Task: estimate the MACE-MPA-0 (machine-learned potential) result for the (010) face of Y₆Sb₅Se (C2/m, #12) (6.4 Å slab).
Answer: E_surf 1.06 J/m²

Task: estimate the rev-vdW-DF2 result for Sb₂SnTe₅ (P1, #1).
Answer: formation energy 0.01 eV per atom

Task: estimate the DFT (LDA) result for lithium cadmium antimonide (Li₂CdSb) (Fm3̄m, #225).
Answer: V/N 17.9 Å³/atom

Q: What does DFT (r2SCAN) give for Ca2Cu4Zn3Al (P-4m2)?
A: The unit-cell parameter a is 3.988 Å and the lattice parameter c is 10.86 Å.

Q: What does r2SCAN-L give for the point defect Ag_Mg (site 1 of 3) in Mg₃Zr₂Ga₃ intermetallic (Pmmm, #47) (sublattice concentration 1/12) (remark: doubtful: it includes the strain energy of another functional's geometry)?
A: The substitutional energy is -0.01 eV.

Task: estimate the DFT-PBEsol result for calcium zinc tungsten oxide (CaZnW₂O₈) (I4̄, #82).
Answer: V/N 11.8 Å³/atom

Task: estimate the r2SCAN+D3(BJ)-ATM result for Lu2TiO5 (Cmcm).
Answer: computed energy band gap 3.34 eV

Q: What does DFT-PBEsol give for a neutral K interstitial in BaSi2 (P4332) (24-atom cell, Si-rich)?
A: The formation energy is 4.40 eV.